Calculated properties

β-Si3N4, H at an interstitial site neighboring substitutional C on the Si site, N↑ − N↓ equivalent to 1 μB at q = -2 and 0 μB at q = -3, higher-lying local minimum at q = -3; DD-r²SCAN (remark: it has rearranged away from the named sites; one charge is never the lowest (negative U); such values missed their lab check); structural relaxation energy of the q = -2 state from the atomic positions of the q = -3 state 2.00 eV; Huang-Rhys parameter for charge state -2, from the relaxed geometry of charge state -3 36; ħΩ (charge -2, -2/-3 configuration coordinate) 52 meV; structural relaxation energy of the q = -3 state from the atomic positions of the q = -2 state 1.96 eV; Huang-Rhys parameter for charge state -3, from the relaxed geometry of charge state -2 24; ħΩ (charge -3, -2/-3 configuration coordinate) 78 meV
a-Al2O3, one Ne atom, site of lowest insertion energy in one supercell, nearest atom of the unperturbed glass 2.58 Å from its center, tightest contact Ne–O 2.65 Å, thermal motion neglected; r²SCAN+rVV10 (remark: a learned potential made the glass); Bader effective charge of neon -0.04 e; Δr_max of the host atoms 0.07 Å; glass deformation energy E_def 0.01 eV
reaction RuCp(CO)2* → Ru(CO)2* + (Cp)* on Ru(10-15); harmonic transition-state theory on r²SCAN+rVV10//rev-vdW-DF2 (remark: the same calculation in rev-vdW-DF2 missed its lab check on barriers); decadic logarithm of the forward rate coefficient in s⁻¹ at 200 °C 8.2; decadic logarithm of the forward rate coefficient in s⁻¹ at 300 °C 8.9; decadic logarithm of the forward rate coefficient in s⁻¹ at 400 °C 9.5; log10 of the reverse rate coefficient in s⁻¹ per surface site at 300 °C, for unit coverages of the reacting species 6.3
methylated a-SiO2 representing SiOCH, with surface densities of 2.8 nm⁻² for Si-CH3 and 1.4 nm⁻² for OH, MoF6 adsorbed, 1.45 nm² of surface per supercell; r²SCAN+rVV10 (remark: one patch of a glass that a learned potential made; the slab may have a lower form); nearest-neighbor distance from the molecule's F to surface H 2.24 Å; adsorbate net charge from Bader analysis -0.05 e
Si-I, substitutional Sn atom neighboring a substitutional Ga atom, charge 0, spin 1/2, about C3v symmetry, nucleus: Si with 3 Si at 2.34 to 2.36 Å and 1 Ga at 2.36 Å, 3.94 Å from the atom with the most spin, mean of 3 alike; HSE06 (remark: probably depends on the cell's size; the isotropic part lacks core polarization); eigenvalue of A(²⁹Si) closest to zero 4.15 MHz; ²⁹Si hyperfine parameter A2 (principal values ordered by magnitude) 4.67 MHz; ²⁹Si principal hyperfine coupling constant of largest magnitude -5.58 MHz
a-ZrO2, reaction Zr-O + H2O → Zr-OH + H-O of one molecule with one Zr-O bond, for one representative 2.05 Å Zr–O bond, attacked Zr coordinated by 6 O, leaving O by 3 Zr, at 99° and 125° to the breaking bond; transition-state theory on r²SCAN+rVV10 (remark: not checked against measurements; a learned potential made the glass; other bonds change too; the search is unsure in glasses with a metal; the attacked bond doesn't fully break; no tunnelling or back reaction); log10 of the reaction rate per bond in s⁻¹ at 400 °C, in equilibrium with the gas at 1 bar -9.1; log10 of the reaction rate per bond in s⁻¹ at 900 °C, in equilibrium with the gas at 1 bar -3.3
hydroxylated (-111) surface of monoclinic HfO2 with 2.3 terminal and 2.3 bridging OH groups per nm², surface O atom (bonded to 2 Hf, and to Ru of the adsorbate; 0.7 Å below the adsorbate-free surface's top heavy atom) beside the adsorbed product of the step O-H* + Ru(EtCp)2 → O-Ru(EtCp)* + EtCpH, adsorbate coverage of 0.76 per nm²; PBEsol ΔSCF on r²SCAN+rVV10 geometries (remark: its lab check passed, but had no case like this; the product may have lower forms); O 1s binding energy (referenced to the vacuum level of the adsorbate-free surface, calibrated to one measured line) 535.00 eV; O 1s binding energy shift relative to the substrate peak -0.35 eV
cubic Cu in Fm-3m, compression ∥ [111], all other σij = 0; r²SCAN; transverse strain perpendicular to the loading direction and to [1-10] at 12% compressive strain 5.5 %
gallium-doped 4H-SiC (P6_3mc) containing 1.3×10²¹ cm⁻³ of substitutional Ga_C (2.78% of that sublattice), periodic neutral impurity centers of 3m symmetry, hexagonal site with a first shell of 4 Si, pristine r2SCAN lattice vectors, non-SOC calculation; TASK on r²SCAN geometries (remark: not checked against measurements; another form is close in energy, and other methods may prefer it; the valence band edge is ill-defined); calculated mean energy of the third-lowest minority-spin impurity band in the gap (above the valence band edge) 1.49 eV; calculated bottom of the third-lowest minority-spin impurity band in the gap (above the valence band edge) 1.12 eV; calculated top of the third-lowest minority-spin impurity band in the gap (above the valence band edge) 1.79 eV; filling of the third-lowest minority-spin impurity band in the gap 23 %; share on Ga of the third-lowest minority-spin impurity band in the gap 31 %; share on Ga's neighbors of the third-lowest minority-spin impurity band in the gap 25 %
amorphous InGaZnO4, In atom (neighbours O at 1.98, 2.26, 2.35, 2.39 and 2.51 Å; H at 1.79 Å; nearest metal Ga at 3.10 Å; 1.79 Å from the defect) at an O vacancy holding two H (charge +2; as one H on metal and a hydroxyl; the missing O was bonded to 3 In and 1 Zn; nearest metals In at 2.0 Å, In at 2.3 Å, In at 2.4 Å, Zn at 2.4 Å and Zn at 3.0 Å); r²SCAN (remark: not checked against measurements; a learned potential made the glass; without the cell's charged background, about 0.2 eV higher per unit of positive charge; with the core hole its sign may differ); In 1s binding energy shift without final-state effects, relative to the In average in the defect-free film 0.66 eV; initial-state In 1s core-level binding energy shift relative to the same atom in the defect-free structure 0.73 eV
cubic RuAl intermetallic in Pm-3m, V_Al migration, self-diffusion, chemical potentials bounded by the elemental phases or spontaneous vacancy formation, competing compounds not considered; r²SCAN (remark: this method missed its lab check; a structure wasn't relaxed in its final electronic state; the vacancy wasn't relaxed in its final electronic state; diffusion in real samples may be far faster); Ru-rich activation energy for diffusion via equilibrium vacancies 5.68 eV; Al-rich activation energy for diffusion via equilibrium vacancies 7.10 eV
F_O in amorphous In-Ga-Zn-O (In:Ga:Zn = 1:4:1), at an O site with original bond lengths of 1.81 and 1.87 Å (Ga–O) and 1.94 Å (Zn–O), EF at the CBM, relative to ½F2 and ½O2; HSE06 (remark: a learned potential made the glass; not checked against measurements; one site in one model); E_form, charge state +1 -0.12 eV; E_form, charge state -1 0.92 eV
amorphous In-Ga-Zn oxide (In:Ga:Zn = 2:1:1), O atom (bonded to 1 In and 2 Ga; 3.37 Å from the defect) at an O vacancy (charge +2; the missing O was bonded to 1 In, 1 Ga and 2 Zn; nearest metals Zn at 1.9 Å, In at 2.4 Å, Zn at 2.8 Å, Ga at 2.8 Å and Ga at 3.6 Å); HSE06 on r²SCAN geometries (remark: such values missed their lab check; a learned potential made the glass; includes a lasting rearrangement of the glass); ¹⁷O quadrupolar coupling constant C_Q 3.83 MHz
orthorhombic hafnium silicide HfSi in Pnma, (100) surface plane, outer planes as cut: Hf/Hf/Si/Si at depths of 0.0/1.0/1.9/2.5 Å, axes: 6.9 × 3.8 × 5.2 Å; optB88-vdW//rev-vdW-DF2 (remark: not checked against measurements); E_vac − EF 3.9 eV
tetragonal Ti2CN in I4_1/amd, V_C–H complex, H-Ti coordination number 6, one N leaves its site to form the antisite N_C; r²SCAN (remark: not checked against measurements; the lone vacancy reconstructs, with one N atom moved from its own site to a site of C); interstitial H–vacancy binding energy without zero-point correction (positive = attractive) 2.17 eV; interstitial H–vacancy binding energy including zero-point energy (positive = attractive) 2.33 eV
pseudomorphic Ti film on Ag(111), film thickness of 2 monolayers; r²SCAN+rVV10; work function Φ 4.09 eV; shortest distance between the first layer and substrate Ag atoms 2.89 Å; size of the outermost atomic layer's Hirshfeld spin moment, per atom 1.43 Bohr magnetons; surface-layer d-band centre with respect to the Fermi level 1.25 eV
gas-phase dissociative electron attachment e⁻ + MoOCl(NEtMe) → MoOCl + NEtMe⁻; PBE0-D3(BJ)//ωB97X-D3(BJ) (remark: not checked against measurements; a ground state's spin is unsure); thermochemical reaction threshold ΔE(0 K) 2.80 eV
CH3CHC(O)CHCHCHC(a) → CH3CHC(O)CCHCHC(a) + H(a) on the Ir(111) facet; harmonic transition-state theory on rev-vdW-DF2 (remark: this method missed its lab check on barriers); decadic logarithm of the forward rate coefficient in s⁻¹ at 200 °C 6.4; decadic logarithm of the forward rate coefficient in s⁻¹ at 300 °C 7.6; decadic logarithm of the forward rate coefficient in s⁻¹ at 400 °C 8.5; log10 of the reverse rate coefficient in s⁻¹ per surface site at 300 °C, for unit coverages of the reacting species 8.1
Ge-Si bond oxidation in an aqueous medium with H2SO5 as the oxidizing agent (SiGe represented by a Ge(SiH3)(OH)2-SiH3 cluster), 1 mol dm⁻³ preassociated etchant, 3 further water molecules treated explicitly, oxidation in more than one elementary step; ωB97M-V/SMD//B3LYP-D4 (remark: this method missed its lab check); E_elec(RC) rel. to isolated reactants -56.1 kJ/mol; E_elec rel. to isolated reactants (TS1, Ge-O formation/H transfer) -6.3 kJ/mol; electronic energy of the intermediate adduct with respect to the isolated reactants -36.1 kJ/mol; electronic energy of the second transition state relative to the separated reactants (Si-O forms, Ge-Si breaks, O-O breaks and H transfer) 40.9 kJ/mol; electronic energy of the product complex relative to the isolated reactants -523.8 kJ/mol
CH3CH(CH3)NCH2 on the mixed aluminum/nickel-terminated NiAl (110) surface; rev-vdW-DF2; minimum bond length from adsorbed-species carbon to surface nickel 1.98 Å; minimum bond length from adsorbed-species nitrogen to surface aluminum 2.01 Å; maximum C-N bond length within the adsorbate 1.50 Å; adsorbate C–C bond length 1.52 Å
chlorine adatom on the Si-terminated (111) facet of C54-type TiSi2 already carrying 18.4 adsorbed Si atoms per nm², slab area 1.36 × 10⁻¹⁴ cm² per cell; rev-vdW-DF2 (remark: the surface itself rearranges; the layer rearranges into a lower form than its reference; an adsorbed state may be short-lived; the layer is metastable); Bader net charge Q_ads -0.74 e; ΔWF on adsorption 0.28 eV; highest unscaled harmonic adsorbate frequency ω_max 324 cm-1
anation of [SnCl5(H2O)]⁻ by Cl⁻ to [SnCl6]²⁻ in aqueous media (leaving group H2O); PBE0-D3(BJ)/SMD//B3LYP-D4 with no outer waters (remark: the same calculation in ωB97M-V/SMD missed its lab check; the method's mean absolute error on like measurements is 8.8 log units); log10 of the stability constant at 25 °C 5.7
Si-terminated bare CoSi2(111) surface (outermost trilayer Si-Co-Si), C atom (bonded to 2 O and C) of intact adsorbed acetic acid, adsorbate coverage of 0.91 per nm²; RPBE ΔSCF on r²SCAN+rVV10 geometries (remark: its lab check passed, but had no case like this; at best metastable, as a reacted form is lower); C 1s core-level binding energy relative to EF (calibrated against one experimental peak) 287.47 eV
Al(C2H5)2 + CuCl → Al(C2H5)2Cl + Cu reaction with all species adsorbed on Al-terminated θ-CuAl2(001); optB88-vdW//rev-vdW-DF2 (remark: this method puts whole depositions too far uphill; the surface itself rearranges); reaction energy with each species adsorbed separately -0.43 eV